Calculated properties

MgHg$_2$Zn$_2$Te$_5$ (magnesium mercury zinc telluride) (R3m, #160) by GGA-PBEsol (remark: doubtful: the gap is so narrow that the bands may be inverted) -> electron effective mass 0.03 m_e